{"compound": "a-InGaZnO₄ (low density, 4.75 g/cc)", "system": "In atom (bonded to 5 O at 2.00 to 2.43 Å), defect-free, quenched sample 6", "method": "HSE06 on r²SCAN geometries", "remark": "such values missed their lab check, which had only other elements; a learned potential made the glass", "¹¹⁵In NMR quadrupolar coupling parameter C_Q [MHz]": -363}
{"compound": "amorphous In-Ga-Zn oxide (In:Ga:Zn = 2:1:2)", "system": "In atom (bonded to 6 O; to 5 O without the defect; 3.41 Å from the defect) at interstitial H (charge +1; as a hydroxyl; nearest metals Ga at 2.3 Å, Ga at 2.5 Å, Zn at 2.7 Å, Ga at 3.3 Å and In at 3.3 Å)", "method": "HSE06 on r²SCAN geometries", "remark": "such values missed their lab check, which had only other elements; a learned potential made the glass; includes a lasting rearrangement of the glass", "¹¹⁵In NMR quadrupolar coupling parameter C_Q [MHz]": -255}
{"compound": "In-Ga-Zn oxide (amorphous, 4:1:1 metal atomic ratio)", "system": "In atom (bonded to 5 O at 2.05 to 2.30 Å), defect-free, quenched sample 1", "method": "HSE06 on r²SCAN geometries", "remark": "such values missed their lab check, which had only other elements; a learned potential made the glass", "¹¹⁵In NMR quadrupolar coupling parameter C_Q [MHz]": 122}
{"compound": "In-Ga-Zn oxide (amorphous, 5:1:3 metal atomic ratio)", "system": "In atom (bonded to 5 O at 2.05 to 2.29 Å), defect-free, quenched sample 2", "method": "r²SCAN", "remark": "such values missed their lab check, which had only other elements; a learned potential made the glass", "¹¹⁵In NMR quadrupolar coupling parameter C_Q [MHz]": -278, "asymmetry ηQ of the quadrupole coupling tensor": 0.78}
{"compound": "In-Ga-Zn oxide (amorphous, 3:1:2 metal atomic ratio)", "system": "In atom (bonded to 6 O; 3.45 Å from the defect) at interstitial H (charge -1; as a hydroxyl; nearest metals Zn at 2.3 Å, Zn at 2.5 Å, In at 2.6 Å, In at 2.6 Å and In at 2.9 Å)", "method": "HSE06 on r²SCAN geometries", "remark": "such values missed their lab check, which had only other elements; a learned potential made the glass; it may ionize in a larger cell; metals trap two of the electrons, and in HSE06 such forms are almost never as stable as charge +1", "¹¹⁵In NMR quadrupolar coupling parameter C_Q [MHz]": -200}
{"compound": "In-Ga-Zn oxide (amorphous, 2:1:1 metal atomic ratio)", "system": "In atom (bonded to 4 O at 2.05 to 2.12 Å), defect-free, quenched sample 5", "method": "r²SCAN with semicore states", "remark": "such values missed their lab check, which had only other elements; a learned potential made the glass", "¹¹⁵In NMR quadrupolar coupling parameter C_Q [MHz]": -360}
{"compound": "In-Ga-Zn oxide (amorphous, 10:1:1 metal atomic ratio)", "system": "In atom (bonded to 5 O at 2.05 to 2.17 Å), defect-free, quenched sample 3", "method": "r²SCAN with semicore states", "remark": "such values missed their lab check, which had only other elements; a learned potential made the glass", "¹¹⁵In NMR quadrupolar coupling parameter C_Q [MHz]": 316}
{"compound": "amorphous In-Ga oxide (In:Ga = 1:1)", "system": "In atom (with a share of the trapped electrons; neighbours O at 2.10, 2.20, 2.23 and 2.45 Å; nearest metal In at 2.93 Å; 1.74 Å from the defect) at an O vacancy holding one H (charge -1; as H on metal; the missing O was bonded to 3 In; nearest metals In at 1.7 Å, In at 1.9 Å, In at 2.4 Å, Ga at 3.4 Å and In at 3.4 Å)", "method": "HSE06 on r²SCAN geometries", "remark": "such values missed their lab check, which had only other elements; a learned potential made the glass; metals trap two of the electrons, and in HSE06 such forms are almost never as stable as charge +1", "¹¹⁵In NMR quadrupolar coupling parameter C_Q [MHz]": 314, "asymmetry ηQ of the quadrupole coupling tensor": 0.12}
{"compound": "In-Ga-Zn oxide (amorphous, 1:1:2 metal atomic ratio)", "system": "In atom (bonded to 6 O at 2.04 to 2.38 Å), defect-free, quenched sample 1", "method": "r²SCAN", "remark": "such values missed their lab check, which had only other elements; a learned potential made the glass; the sign means little, as η is near 1", "¹¹⁵In NMR quadrupolar coupling parameter C_Q [MHz]": -228, "asymmetry ηQ of the quadrupole coupling tensor": 0.97}
{"compound": "non-crystalline In-Zn oxide of metal composition In:Zn = 5:1", "system": "In atom (bonded to 4 O and 1 H; to 4 O without the defect; 1.92 Å from the defect) at interstitial H (charge -1; as H on metal; nearest metals In at 1.9 Å, In at 1.9 Å, Zn at 2.8 Å, Zn at 2.9 Å and In at 3.1 Å)", "method": "r²SCAN", "remark": "such values missed their lab check, which had only other elements; a learned potential made the glass; usually not the lowest form at this charge; includes a lasting rearrangement of the glass", "¹¹⁵In NMR quadrupolar coupling parameter C_Q [MHz]": 242, "asymmetry ηQ of the quadrupole coupling tensor": 0.72}
{"compound": "In-Ga-Zn oxide (amorphous, 5:1:6 metal atomic ratio)", "system": "In atom (bonded to 6 O at 2.12 to 2.26 Å), defect-free, quenched sample 4", "method": "r²SCAN", "remark": "such values missed their lab check, which had only other elements; a learned potential made the glass", "¹¹⁵In NMR quadrupolar coupling parameter C_Q [MHz]": -167, "asymmetry ηQ of the quadrupole coupling tensor": 0.46}
{"compound": "In-Ga-Zn oxide (amorphous, 2:2:1 metal atomic ratio)", "system": "In atom (bonded to 5 O at 2.11 to 2.18 Å), defect-free, quenched sample 8", "method": "r²SCAN", "remark": "such values missed their lab check, which had only other elements; a learned potential made the glass", "¹¹⁵In NMR quadrupolar coupling parameter C_Q [MHz]": -108, "asymmetry ηQ of the quadrupole coupling tensor": 0.74}
{"compound": "In-Ga-Zn oxide (amorphous, 3:2:1 metal atomic ratio)", "system": "In atom (bonded to 5 O at 2.05 to 2.29 Å), defect-free, quenched sample 1", "method": "HSE06 on r²SCAN geometries", "remark": "such values missed their lab check, which had only other elements; a learned potential made the glass", "¹¹⁵In NMR quadrupolar coupling parameter C_Q [MHz]": 212}
{"compound": "amorphous In₂O₃", "system": "In atom (neighbours O at 2.02, 2.08, 2.12, 2.20 and 2.24 Å; nearest metal In at 3.22 Å; 2.21 Å from the defect) at an O vacancy (charge +2; the missing O was bonded to 3 In; nearest metals In at 2.2 Å, In at 2.4 Å, In at 2.6 Å, In at 3.2 Å and In at 3.6 Å)", "method": "HSE06 on r²SCAN geometries", "remark": "such values missed their lab check, which had only other elements; a learned potential made the glass", "¹¹⁵In NMR quadrupolar coupling parameter C_Q [MHz]": -278, "asymmetry ηQ of the quadrupole coupling tensor": 0.60}
{"compound": "non-crystalline In-Ga oxide of metal composition In:Ga = 3:1", "system": "In atom (bonded to 5 O at 2.07 to 2.18 Å), defect-free, quenched sample 3", "method": "r²SCAN", "remark": "such values missed their lab check, which had only other elements; a learned potential made the glass", "¹¹⁵In NMR quadrupolar coupling parameter C_Q [MHz]": -208, "asymmetry ηQ of the quadrupole coupling tensor": 0.54}
{"compound": "In-Ga-Zn oxide (amorphous, 1:3:2 metal atomic ratio)", "system": "In atom (bonded to 5 O; to 6 O without the defect; 2.69 Å from the defect) at an O vacancy (charge 0; the missing O was bonded to 1 In, 1 Ga and 2 Zn; nearest metals Ga at 1.5 Å, Zn at 1.5 Å, Zn at 2.3 Å, In at 2.7 Å and Ga at 3.4 Å)", "method": "LAK on r²SCAN geometries", "remark": "such values missed their lab check, which had only other elements; a learned potential made the glass", "¹¹⁵In NMR quadrupolar coupling parameter C_Q [MHz]": 308}
{"compound": "In-Ga-Zn oxide (amorphous, 4:2:3 metal atomic ratio)", "system": "In atom (bonded to 5 O; 3.29 Å from the defect) at interstitial H (charge -1; as a hydroxyl; nearest metals Zn at 2.4 Å, In at 2.6 Å, In at 2.6 Å, In at 3.0 Å and In at 3.0 Å)", "method": "r²SCAN", "remark": "such values missed their lab check, which had only other elements; a learned potential made the glass; it may ionize in a larger cell; metals trap two of the electrons, and in HSE06 such forms are almost never as stable as charge +1; includes a lasting rearrangement of the glass", "¹¹⁵In NMR quadrupolar coupling parameter C_Q [MHz]": 96, "asymmetry ηQ of the quadrupole coupling tensor": 0.45}
{"compound": "non-crystalline In-Zn oxide of metal composition In:Zn = 1:3", "system": "In atom (bonded to 5 O; 1.98 Å from the defect) at an O vacancy (charge 0; the missing O was bonded to 1 In and 3 Zn; nearest metals Zn at 1.4 Å, Zn at 1.8 Å, In at 2.0 Å, Zn at 2.5 Å and Zn at 3.1 Å)", "method": "HSE06 on r²SCAN geometries", "remark": "such values missed their lab check, which had only other elements; a learned potential made the glass; the structure isn't a minimum in HSE06; the sign means little, as η is near 1", "¹¹⁵In NMR quadrupolar coupling parameter C_Q [MHz]": -190}